## B2 SmCd, (110) facet, outermost layer SmCd, subsurface SmCd
DFT-r2SCAN results
electron work function: 3.46 eV

## Fe3PtN (Pm-3m), (110) facet, outermost layer 2 Fe, subsurface FePtN
DFT-r2SCAN results
electron work function: 3.87 eV